compound  symmetry  method  result
BaIrAl9  No. 194  r2SCAN  interband ε2 at 3 eV 19; interband ε2 at 5 eV 5.4
Rb2La2PuO6  C2/m  r2SCAN  effective valence band density of states (300 K) 1.7e+21 per cm³; separation of the two highest valence bands in the VBM spin channel 0.00 eV; energy spacing ΔE between the α- and β-spin valence-band tops 1.69 eV
ZrNBr  R-3m  r²SCAN+rVV10  electron effective mass 0.81 mₑ
Ag2Au3Sn  No. 65  r2SCAN  theoretical band gap with SOC 0.00 eV